First-principles data

HSE06 hybrid DFT run on Ca2Ge in Fm-3m finished: calculated minimum direct band gap = 1.081 eV
HSE06 hybrid DFT run on Ti2SiC in P4/mmm, +0.5% uniaxial strain along [100] (remark: without LO-TO splitting) finished: highest-frequency Γ mode without LO–TO splitting = 556 cm^-1
PET-MAD-S 1.6 (machine-learned potential) run on ordered Mo0.25W0.75O3 in Pm, +0.8% isotropic strain within the (001) plane finished: lowest q = 0 optical phonon frequency ν_opt (minus sign if imaginary) = -144.4 cm^-1
r2SCAN meta-GGA run on CoAl in P213 finished: lowest q = 0 optical phonon frequency ν_opt (minus sign if imaginary) = 160.0 cm^-1
PET-OMAD-S (machine-learned potential) run on Hf2InAlC in P4/mmm finished: lowest q = 0 optical phonon frequency ν_opt (minus sign if imaginary) = 114.2 cm^-1
HSE06 hybrid DFT run on Ba3Al2WO9 in P-3m1 finished: calculated minimum direct band gap = 3.950 eV
DFT-LDA run on Be2GeSiP4 in I-4 finished: direction-averaged hole mass mh (harmonic mean) = 0.275 m₀
r2SCAN-L run on ZrTaNiSi3 in Amm2 finished: N(E) within ~0.2 eV of EF = 0.532 states/eV per atom
r2SCAN meta-GGA run on Ni5Al2 in R-3m finished: N(E) within ~0.2 eV of EF = 0.579 states/eV per atom
DFT (PBEsol) run on Sc2HfGa5 in I4mm finished: bulk modulus K = 97 GPa
SCAN run on NbV2CN2 in Amm2, on the lattice of NbMo2CN2 finished: N(E) within ~0.2 eV of EF = 0.628 states/eV per atom
DFT-LDA run on TiV2C2 in Immm finished: N(E) within ~0.2 eV of EF = 0.393 states/eV per atom
DFT (PBEsol) run on WMo3N4 in P3m1 (remark: doubtful) finished: 300 K lattice-scattering resistivity in the basal plane = 82.76 μΩ cm, e-ph resistivity at room temperature (I ∥ c) = 53.62 μΩ cm, λep = 1.641, electronic MFP λe (T = 300 K) = 1.391 nm
r2SCAN meta-GGA run on AcLuSe3 in Cmcm (remark: without LO-TO splitting) finished: highest-frequency Γ mode without LO–TO splitting = 212 cm^-1
SCAN+rVV10 run on Ag3LiS2 in R-3m finished: formation energy per atom = -0.36 eV atom⁻¹
HSE06+D3 run on InGaSTe in P1 finished: highest Gamma-point phonon wavenumber of the calculated cell = 308.7 cm^-1
HSE12s run on MgMnNi4Au2N2 in I4/mmm (remark: not the ground state; doubtful) finished: volume per atom = 12.4 Å³/atom
DFT (PBEsol) run on HfGe in Cmcm finished: N(E) within ~0.2 eV of EF = 0.309 states/eV per atom, isotropically averaged Drude plasma energy = 3.728 eV, orientation-averaged ρλ product = 21.62 10⁻¹⁶ Ω m², relative total energy (Fm-3m phase taken as zero) = -63.74 meV/atom
PBEsol+D3(BJ) run on Rb4CdP2 in R-3m finished: direction-averaged hole mass mh (harmonic mean) = 1.687 m₀
r2SCAN+D3(BJ) run on LaAlSb2S6 in R3m (remark: without LO-TO splitting) finished: highest-frequency Γ mode without LO–TO splitting = 346 cm^-1
CAM-B3LYP run on Tl2MnSnSe4 in I-42m finished: volume per atom = 30.0 Å³/atom
PET-OMat-S (machine-learned potential) run on GaAl3As2PSb in Cm finished: lowest q = 0 optical phonon frequency ν_opt (minus sign if imaginary) = 75.74 cm^-1
DFT-LDA run on PF3 (trifluorophosphine) in Ama2 (remark: without LO-TO splitting) finished: highest-frequency Γ mode without LO–TO splitting = 832 cm^-1
HSE06+D3(BJ) run on LuBrI2 in P2_1/m, -0.75% isotropic strain within the (010) plane finished: volume per atom = 33.7 Å³/atom
r2SCAN meta-GGA run on YMoB4 in P6/mmm finished: N(E) within ~0.2 eV of EF = 0.274 states/eV per atom, isotropically averaged Drude plasma energy = 5.610 eV, basal-plane Drude plasma energy ħω_p = 6.043 eV, Drude plasma energy ħω_p along the c axis = 4.625 eV, orientation-averaged ρλ product = 10.78 10⁻¹⁶ Ω m², in-plane ρλ product = 9.495 10⁻¹⁶ Ω m²
DFT (PBEsol) run on NaYSeTe in I2_12_12_1 finished: lowest q = 0 optical phonon frequency ν_opt (minus sign if imaginary) = 52.01 cm^-1, ⟨ε∞⟩ = 6.285, static refractive index n(0) averaged over directions = 2.507
DFT (PBEsol) run on PdAl in R-3m finished: N(E) within ~0.4 eV of EF = 0.324 states/eV per atom, highest Gamma-point phonon wavenumber of the calculated cell = 280.1 cm^-1
HISS+SOC run on PbSi3CGe3 in Pmm2 finished: volume per atom = 19.8 Å³/atom
DFT-LDA run on ilmenite cadmium metastannate in R-3, -1.2% isotropic strain within the (10-10) plane finished: calculated minimum direct band gap = 1.309 eV [lab value: unstrained CdSnO3 (ilmenite, R-3): band gap 3.07 eV]
SG4 run on MnGaSi in I4/mmm, +2% isotropic strain within the (001) plane finished: N(E) within ~0.2 eV of EF = 0.602 states/eV per atom, E_strain = 9.125 meV/atom, average in-plane normal stress (+ tensile, − compressive) = 5.631 GPa
DFT (PBEsol) run on LaYGe2 in Amm2 finished: calculated E_gap = 0.00 eV
DFT (PBEsol) run on Ba2Li in I4/mcm (remark: doubtful) finished: 300 K lattice-scattering resistivity in the basal plane = 166.9 μΩ cm, e-ph resistivity at room temperature (I ∥ c) = 177.2 μΩ cm